DFT results

In2Al3As4Sb (Imm2) / optB88-vdW / heat of formation -0.4 eV per atom
C5FeO5 (C2/c), P = 0.5 GPa / r2SCAN+D3(BJ) / CBM effective mass 3.71 m_0
In5GaAs3Sb3 (Pmm2), under biaxial strain of +1.5% in the (100) plane, other dimensions fixed / GGA-PBEsol / reflectance R at λ = 589 nm 41.60 % / refractive index at a wavelength of 589 nm 3.793 / refractive index at a wavelength of 193 nm 0.787 / extinction coefficient at 193 nm 2.060
Ag2YGaGeO6 (C2), P = 3 GPa / GGA-PBEsol / harmonic average of the effective mass of holes over crystal directions 1.741 m_0
V-Mn-Co-Sn compound V2Mn3CoSn2 (R3m) / GGA-PBEsol / B_0 219 GPa
cobalt nickel boride CoNi7B4 (Amm2), uniaxial strain ε = -1% along [001] / PBEsol+DMFT / long-time d-shell moment in the paramagnet (maximum over sites) 0.373 μB / largest instantaneous d-shell moment m_inst 1.459 μB / quasiparticle mass renormalisation 1.468
Sr2Ti2Sb2OF2 (I4/mmm), under biaxial strain of +2.25% in the (001) plane, other dimensions fixed / r2SCAN meta-GGA / near-Fermi-level density of states (DOS, window half-width ≈ 0.2 eV) 0.413 states/eV per atom / strain-induced change in total energy 12.54 meV atom⁻¹ / average in-plane stress (tensile positive) 4.348 GPa
Sn8Si7C (R3m), at 1 GPa / MACE-MPA-0 (machine-learned potential) / volume 26 Å3/atom
bismuth telluride (P-3m1), +1% (0001) biaxial strain / PBEsol+D3(BJ) / harmonic average of the effective mass of holes over crystal directions 0.399 m_0; vs experimental value: unstrained Bi2Te3 (R-3m): hole mass = 0.21 m_e (300 K)
Co3Pt2 (P-3m1), +1.5% biaxial strain in the (0001) plane / SOGGA11 / near-Fermi-level density of states (DOS, window half-width ≈ 0.2 eV) 1.149 states/eV per atom / spin polarization near E_F -40.74 % / maximum local spin moment 1.877 μB / strain-induced change in total energy 7.776 meV atom⁻¹ / average in-plane stress (tensile positive) 6.112 GPa
zinc sulfide (P6_3mc), uniaxial strain ε = +1.5% along [1-100] / r2SCAN meta-GGA / calculated E_g^dir 2.654 eV; vs experimental value: unstrained ZnS (sphalerite, F-43m): band gap = 3.7 eV (0 K)
Ba5Ga6 (P-6m2) / PET-OMat-S (machine-learned potential) / arithmetic mean of the Voigt and Reuss shear moduli 14.80 GPa / Hill-averaged Young's modulus 37.12 GPa / second-order elastic constant C11 45.38 GPa / second-order elastic constant C12 10.97 GPa / second-order elastic constant C13 15.70 GPa / second-order elastic constant C33 52.88 GPa
indium vanadium fluoride In2VF6 (C2/m), antiferromagnetic order between adjacent (010) planes / BEEF-vdW / magnetic moment 0.0 μB/atom
lanthanum arsenate (I4_1/amd), lattice parameters set to LaVO4 values / r2SCAN meta-GGA / CBM effective mass 0.57 m_0
silver zinc gallium sulfide Ag2ZnGa2S5 (Cm) / r2SCAN meta-GGA / shortest bond length from Ag to its first coordination sphere 2.505 angstrom / maximum distance from Ag to its first-shell neighbors 2.556 angstrom
Sc3CoRh2Pt6 (C2/m), -1.2% biaxial strain in the (001) plane / BEEF-vdW / magnetic moment 0.2 μB/atom